{"compound": "clean (101) facet of anatase-phase TiO2", "system": "ordered monolayer of the thiol C6HF5S (R-SH → RS* + H*, R = pentafluorophenyl, H* on a surface anion), packing density 2.07 molecules/nm², 2 per supercell", "method": "BEEF-vdW on rev-vdW-DF2 geometries", "remark": "not checked against measurements", "reaction energy per molecule relative to the uncoated surface and gas-phase molecules (negative = favorable) [eV]": -0.68}
{"compound": "uncoated hexagonal La2O3 (0001)", "system": "ordered monolayer of the alcohol C4H10O (R-OH → RO* + H*, R = butyl, H* on a surface anion), packing density 4.99 molecules/nm², 2 per supercell", "method": "rev-vdW-DF2", "remark": "not checked against measurements; includes a rearrangement of the surface", "reaction energy per molecule relative to the uncoated surface and gas-phase molecules (negative = favorable) [eV]": -1.42, "grafting energy per unit area from the vapour onto the ungrafted surface (negative = favourable) [eV/nm²]": -7.1}
{"compound": "bare Ni(111)", "system": "ordered monolayer of the amine C18H39N (R-NH2 → RNH2*, R = octadecyl), 4.81 molecules per nm², 1 per cell", "method": "r2SCAN+rVV10 on rev-vdW-DF2 geometries", "remark": "not checked against measurements", "reaction energy per molecule relative to the uncoated surface and gas-phase molecules (negative = favorable) [eV]": -2.35, "work function of the bare surface [eV]": 5.01}
{"compound": "bare (10-10) surface of AlN", "system": "ordered monolayer of the carboxylic acid C12H24O3 (R-COOH → RCOO* + H*, R = 11-hydroxyundecyl, H* on a surface anion), packing density 3.24 molecules/nm², 1 per supercell", "method": "rev-vdW-DF2", "remark": "not checked against measurements", "reaction energy per molecule relative to the uncoated surface and gas-phase molecules (negative = favorable) [eV]": -5.43, "grafting energy per unit area from the vapour onto the ungrafted surface (negative = favourable) [eV/nm²]": -17.6}